First-principles data

La<sub>8</sub>CoPd<sub>7</sub>As<sub>8</sub> (P-6m2), treated as non-magnetic by r2SCAN meta-GGA -> atomic volume 22 A^3/atom
SnC (R-3m) by r²SCAN+rVV10 -> atomic volume 16 A^3/atom